{"compound": "KGaPo2", "space_group": "I4/mcm", "method": "HSE", "volume [Å^3/atom]": 35.2}
{"compound": "Cd3Zn2Se3STe", "space_group": "Cm", "system": "+2% uniaxial strain along [010]", "method": "Stillinger-Weber (force field)", "remark": "without LO-TO splitting", "highest-frequency Γ mode without LO–TO splitting [1/cm]": 402}